Computed values

HgBa2O2Se in P-6m2, No. 187 by a learned potential, on a structure that the potential relaxed and DFT didn't → volume by a learned potential, on a structure that it relaxed and DFT didn't 27.60 Å³ per atom, formation energy by a learned potential, on a structure that it relaxed and DFT didn't -1.965 eV per atom, energy above rivals by a learned potential, on a structure that it relaxed and DFT didn't 134 meV per atom
FeTi6S8 in Pmma by a learned potential, on a structure that the potential relaxed and DFT didn't → volume by a learned potential, on a structure that it relaxed and DFT didn't 15.49 Å³ per atom, formation energy by a learned potential, on a structure that it relaxed and DFT didn't -1.427 eV per atom, energy above rivals by a learned potential, on a structure that it relaxed and DFT didn't 50 meV per atom